First-principles data

Q: What does PBEsol give for bct elemental tin [I4/mmm]?
A: The density of states within about 0.2 eV of the Fermi level is 0.526 states/eV per atom and the mean Fermi velocity is 15.33 10⁵ m/s.

Task: estimate the r2SCAN result for the (010) surface of FePt3Ni4 [Immm] (5.6 Å film).
Answer: density of states within about 0.2 eV of the Fermi level 1.026 states/eV per atom and largest spin moment on one atom 3.532 μB

Task: estimate the HSE06 result for the (010) facet of orthorhombic Sc₆Zn₅Si [Cmmm] (21.0 Å film).
Answer: density of states within about 0.2 eV of the Fermi level 0.630 states/eV per atom

Q: What does HSE06 give for a (110)-cut slab of Co₃Pt₂Al (about 8 Å thick ({110} on the underlying tetragonal axes), with Cu for the outermost Al)?
A: The density of states within about 0.2 eV of the Fermi level is 0.308 states/eV per atom, the spin polarisation near the Fermi level is -28.07 % and the largest spin moment on one atom is 2.524 μB.

Q: What does HISS give for a sheet of Ta2WMo2S10 [Cm] (1 layer)?
A: The density of states within about 0.2 eV of the Fermi level is 0.219 states/eV per atom.

Q: What does TASK give for tetragonal CaRuSn [P4/nmm]?
A: The density of states within about 0.2 eV of the Fermi level is 0.329 states/eV per atom.

Q: What does HSE06 give for trigonal IrCo₄Ag₃ [P3m1]?
A: The density of states within about 0.2 eV of the Fermi level is 0.260 states/eV per atom, the spin polarisation near the Fermi level is -0.13 % and the largest spin moment on one atom is 2.254 μB.

Q: What does PBEsol give for the (001) surface of MgSc6Ir5 [Immm] (13.7 Å film)?
A: The density of states within about 0.2 eV of the Fermi level is 0.632 states/eV per atom.